At the DFT-r2SCAN level, KAg₃Se₂ in C2/m, no. 12 (-1.5% (010) biaxial strain) shows a strain energy of 2.228 meV atom⁻¹ and an average in-plane stress (tensile positive) of -0.952 GPa.
According to DFT-PBE, LiAuSe₂ in C2/c, no. 15 has a density of 6.928 g/cm3, a ⟨dNN⟩ of 2.541 Å, a unit cell dimension a of 12.44 Å, a lattice parameter b of 4.259 Å, a lattice constant c of 6.778 Å and an angle between the a and c axes of the conventional cell of 105.0 °.
At the PBE+U level, SrCrAlO₄ in C2, no. 5 shows a V/N of 15.1 Å³/atom.
At the DFT-PBEsol level, anti-CdI2-type dititanium monoxide (+1.5% (0001) biaxial strain) shows a unit cell dimension a of 2.998 Å, a lattice constant c of 4.678 Å, a density of 5.097 g/cm3, a ⟨dNN⟩ of 2.116 Å, a shortest Ti–neighbor distance in the first coordination shell of 2.116 Å and a maximum distance from Ti to its first-shell neighbors of 2.116 Å. In experiments on unstrained Ti2O (anti-CdI2 type, P-3m1), a = 2.959 Å (298 K). In experiments on unstrained Ti2O (hexagonal, P-3m1), the density is 5 g/cm³ (X-ray density).
At the DFT-PBE level, Pb₃CdSn₂Te₆ in Amm2, no. 38 (-1% (100) biaxial strain) shows a strain energy of 2.776 meV atom⁻¹ and an average in-plane stress (tensile positive) of -1.164 GPa.
According to PBE+D3(BJ), WHfS2Se2 in Pm (on the lattice of WMoS2Se2) has a N(E) within ~0.4 eV of EF of 0.553 states/eV per atom.
According to DFT-PBE, YScIn₂N₄ in Cm, no. 8 ([001], [010] shear strain component = +3%) has a theoretical band gap of 1.15 eV.
According to PBE+D3(BJ), V2WMoS8 in Pmm2 (-1.5% biaxial strain in the (010) plane) (remark: doubtful) has a N(E) within ~0.4 eV of EF of 0.459 states/eV per atom.
At the MACE-MPA-0 (machine-learned potential) level, TaCo2Al in P4/mmm (remark: doubtful: it relaxed to a cell whose proportions differ from the given one's by over 8%) shows a G_Hill of 68.87 GPa, a Hill-averaged Young's modulus of 186.0 GPa, an elastic stiffness c11 of 293.6 GPa, an elastic stiffness c12 of 140.5 GPa, an elastic stiffness c13 of 183.7 GPa and an elastic stiffness c33 of 258.6 GPa.
According to revPBE, Sc₃InN₄ in C2/m, no. 12 (-1.5% (001) biaxial strain) has an effective mass of electrons of 0.44 m₀.
According to DFT-r2SCAN, InGaAlP₃ in P3m1, no. 156 (at the lattice parameters of InGaAlAs₃) has a G_Hill of 41.35 GPa, a Hill-averaged Young's modulus of 96.88 GPa, an elastic stiffness c11 of 108.8 GPa, an elastic stiffness c12 of 22.03 GPa and an elastic stiffness c13 of 15.38 GPa.
According to revTPSS, Al₃B₃N₄P₂ in P3m1, no. 156 has a theoretical band gap of 0.00 eV.
At the r²SCAN+D3(BJ) level, TiSn2SSe5 in P3m1 (+3% uniaxial strain along [11-20]) shows a unit cell dimension a of 3.725 Å, a lattice constant c of 18.16 Å, a density of 5.325 g/cm3, a maximum distance from Se to its first-shell neighbors of 2.707 Å and a ⟨ε⊥⟩ of -0.783 %.
According to DFT-PBEsol, Ba2TiSnO6 in P4/mmm (+2% biaxial strain in the (110) plane) has an effective mass of electrons of 0.39 m₀.
At the WC level, Fe₅Co₃Ni₂ in P4/mmm, no. 123 shows a magnetic moment of 1.99 μB/atom.
According to DFT-HSE06, a two-dimensional (2D) nanosheet of GeSb₂STe₃ (remark: doubtful) has a VBM depth below vacuum of 4.55 eV.